Task: estimate the DFT (r2SCAN) result for a H interstitial defect (Hᵢ) in tetragonal Y₁₀Pt₅Sn (P4/nbm, No. 125).
Answer: binding energy Eb of one inserted H atom 1.17 eV, change in cell volume induced by one extra hydrogen atom 1.1 Å3 and change in the cell's net magnetic moment due to a single hydrogen interstitial -0.96 Bohr magnetons

Q: What does DFT (r2SCAN) give for tetragonal Tc₅Al₄Ge₆ (I4, No. 79)?
A: The modulus of rigidity (G) is 131 GPa and the E is 318 GPa.

Q: What does r2SCAN+rVV10 give for the (3 1 0) facet of tetragonal ordered BaHf₀.₂₅Ti₀.₇₅O₃ (I4mm, No. 107) (remark: from the mean of two faces 0.7 eV apart; a learned potential puts a cut that couldn't be used 0.15 J/m² lower; the crystal distorts in a learned potential)?
A: The CBM depth below vacuum (semi-local functional) is 3.07 eV and the IE (semilocal DFT) is 5.59 eV.

Task: estimate the DFT (r2SCAN) result for the (0 1 0) facet of orthorhombic Hf₂B₃ (Cmcm, No. 63).
Answer: E_surf 2.24 J/m^2